Computed values

Within DFT (r2SCAN), Ca2SnTe3 (space group Immm, no. 71) (+2% uniaxial deformation along [010], cell otherwise fixed) is found to have an E(ε) − E(0) of 3.816 meV/atom and a stress along the uniaxial loading direction (positive for tension) of 1.789 GPa.
Within r2SCAN+D3(BJ)-ATM+SOC, ScAg3As2O8 (space group C2/m, no. 12) (uniaxial strain ε = +1% along [010]) is found to have an E(ε) − E(0) of 0.509 meV/atom and a stress along the uniaxial loading direction (positive for tension) of 1.228 GPa.
wurtzite BeO (space group P6_3mc, no. 186) (+4.5% shear, axes [1-100] and [11-20]) was studied in Tersoff (force field), where its E(ε) − E(0) equals 8.516 meV/atom and its shear stress equals 8.142 GPa.
YWN3 (space group Pm, no. 6) ((001) plane strained biaxially by +1.2%) was studied in PET-OMat-S (machine-learned potential), where its E(ε) − E(0) equals 2.963 meV/atom and its average in-plane normal stress (+ tensile, − compressive) equals 2.528 GPa.
zinc-blende Si0.5Ge0.5 (space group F-43m, no. 216) (uniaxial strain ε = +1% along [110]) was studied in rSCAN, where its E(ε) − E(0) equals 1.042 meV/atom and its stress along the uniaxial loading direction (positive for tension) equals 1.553 GPa.
Within DFT (LDA), AgHg2GaS4 (space group I-42m) (+2% biaxial strain in the (001) plane, other dimensions held) is found to have an E(ε) − E(0) of 8.123 meV/atom and an average in-plane normal stress (+ tensile, − compressive) of 2.760 GPa.
Ba3MoO6 (space group C2/m, no. 12) ((001) plane strained biaxially by +1.5%) was studied in DFT-PBEsol, where its E(ε) − E(0) equals 2.343 meV/atom and its average in-plane normal stress (+ tensile, − compressive) equals 1.507 GPa.
ordered In0.5Al0.5P0.25As0.75 (space group P-4m2, no. 115) (under biaxial strain of +2% in the (110) plane, other dimensions fixed) was studied in DFT-PBEsol, where its E(ε) − E(0) equals 8.655 meV/atom and its average in-plane normal stress (+ tensile, − compressive) equals 2.707 GPa.
Pt3RhCu2Al6 (space group I4mm, no. 107) ((001) plane strained biaxially by +2%) was studied in DFT (r2SCAN) (remark: doubtful), where its E(ε) − E(0) equals 6.516 meV/atom.
Within DFT-PBEsol, ordered In0.6Al0.4P0.8Sb0.2 (space group Imm2, no. 44) (uniaxial strain ε = +1.6% along [100]) is found to have an E(ε) − E(0) of 1.771 meV/atom and a stress along the uniaxial loading direction (positive for tension) of 1.419 GPa.
CsAgPo (space group P4/nmm, no. 129) ((001) plane strained biaxially by +3%) was studied in PBEsol+D3(BJ)-ATM+SOC, where its E(ε) − E(0) equals 5.692 meV/atom and its average in-plane normal stress (+ tensile, − compressive) equals 0.871 GPa.
full-Heusler MnCo2Sn (uniaxial strain ε = -3% along [110]) was studied in SevenNet-l3i5 (machine-learned potential), where its E(ε) − E(0) equals 1.828 meV/atom and its stress along the uniaxial loading direction (positive for tension) equals -1.266 GPa.
Cd3Hg3Se2Te4 (space group Cm) (+2.4% uniaxial strain along [010], other dimensions held) was studied in r2SCAN+rVV10, where its E(ε) − E(0) equals 3.682 meV/atom and its stress along the uniaxial loading direction (positive for tension) equals 1.488 GPa.
Within DFT (r2SCAN), wurtzite GaP (space group P6_3mc, no. 186) ((11-20) plane strained biaxially by -0.75%) is found to have an E(ε) − E(0) of 1.521 meV/atom and an average in-plane normal stress (+ tensile, − compressive) of -1.474 GPa.
AlAsSiSe (space group P3m1, no. 156) (+2% uniaxial deformation along [11-20], cell otherwise fixed) was studied in optB88-vdW, where its E(ε) − E(0) equals 3.353 meV/atom and its stress along the uniaxial loading direction (positive for tension) equals 2.142 GPa.
Within MACE-MPA-0 (machine-learned potential), 10H-ZnS ((11-20) plane strained biaxially by +1.5%) is found to have an E(ε) − E(0) of 3.510 meV/atom and an average in-plane normal stress (+ tensile, − compressive) of 1.855 GPa.
Within SevenNet-0+D3(BJ) (machine-learned potential), K2SrSnS4 (space group I-42m) (-4.5% biaxial strain in the (001) plane, other dimensions held) is found to have an E(ε) − E(0) of 19.89 meV/atom and an average in-plane normal stress (+ tensile, − compressive) of -3.093 GPa.
Within WC, zinc-blende MgSe (space group F-43m) (-2.25% biaxial strain in the (110) plane) is found to have an E(ε) − E(0) of 5.882 meV/atom and an average in-plane normal stress (+ tensile, − compressive) of -1.559 GPa.
RbO2Cl (space group Cmcm, no. 63) (+3.6% shear, axes [001] and [100]) was studied in DFT-PBEsol, where its E(ε) − E(0) equals 0.384 meV/atom and its shear stress equals 0.177 GPa.
LaNiO2 (space group P4/mmm, no. 123) ((001) plane strained biaxially by -2.4%) was studied in LDA+U (remark: doubtful), where its E(ε) − E(0) equals 19.05 meV/atom and its average in-plane normal stress (+ tensile, − compressive) equals -10.43 GPa.
Within r2SCAN+D3(BJ), RbTlCuAuI4 (space group C2) (-0.5% uniaxial strain along [100]) is found to have an E(ε) − E(0) of 0.075 meV/atom and a stress along the uniaxial loading direction (positive for tension) of -0.134 GPa.
Within GFN1-xTB (tight binding), InAl2P3 (space group I-4m2, no. 119) (uniaxial strain ε = +3% along [001]) is found to have an E(ε) − E(0) of 3.548 meV/atom and a stress along the uniaxial loading direction (positive for tension) of 1.702 GPa.
Within PET-OMat-S+D3(BJ) (machine-learned potential), HfZrNiS4 (space group Cm, no. 8) ((001) plane strained biaxially by -1%) is found to have an E(ε) − E(0) of 2.028 meV/atom and an average in-plane normal stress (+ tensile, − compressive) of -1.791 GPa.
Within DFT (r2SCAN), ordered Hg0.2Zn0.8Te (space group R3m, no. 160) (uniaxial strain ε = -1.5% along [1-100]) is found to have an E(ε) − E(0) of 1.241 meV/atom and a stress along the uniaxial loading direction (positive for tension) of -0.881 GPa.
ordered Cd0.5Hg0.5S0.5Te0.5 (space group Cm, no. 8) (+3.6% shear, axes [010] and [001]) was studied in optB88-vdW, where its E(ε) − E(0) equals 1.610 meV/atom and its shear stress equals 0.435 GPa.
Within PET-MAD-S 1.6 (machine-learned potential), Mg2La2Pd (space group I4/mmm, no. 139) ((001) plane strained biaxially by +3%) is found to have an E(ε) − E(0) of 6.520 meV/atom and an average in-plane normal stress (+ tensile, − compressive) of 1.303 GPa.
Ge2Si (space group P3m1, no. 156) ((0001) plane strained biaxially by -1.5%) was studied in GFN1-xTB (tight binding), where its E(ε) − E(0) equals 5.225 meV/atom and its average in-plane normal stress (+ tensile, − compressive) equals -2.414 GPa.
Within MACE-MPA-0 (machine-learned potential), LuIr (space group P6_3/mmc, no. 194) (uniaxial strain ε = -1.2% along [0001]) (remark: doubtful: it relaxed to a cell whose proportions differ from the given one's by over 8%) is found to have an E(ε) − E(0) of 1.165 meV/atom and a stress along the uniaxial loading direction (positive for tension) of -1.444 GPa.
Within SevenNet-l3i5+D3(BJ) (machine-learned potential), Cu2GaBTe4 (space group I-4) (+0.5% uniaxial strain along [100]) is found to have an E(ε) − E(0) of 0.056 meV/atom and a stress along the uniaxial loading direction (positive for tension) of 0.183 GPa.
Al6N5P (space group P31m) (-1.2% biaxial strain in the (0001) plane) was studied in PET-OMAD-S (machine-learned potential), where its E(ε) − E(0) equals 4.016 meV/atom and its average in-plane normal stress (+ tensile, − compressive) equals -4.678 GPa.
Within DFT (r2SCAN), Li2Mg2TlGaO6 (space group C2, no. 5) ((001) plane strained biaxially by +0.75%) is found to have an E(ε) − E(0) of 1.028 meV/atom and an average in-plane normal stress (+ tensile, − compressive) of 2.195 GPa.
Within AM05, AuIn2 (space group Fm-3m) (+1.6% uniaxial strain along [111]) (remark: doubtful) is found to have an E(ε) − E(0) of 0.946 meV/atom.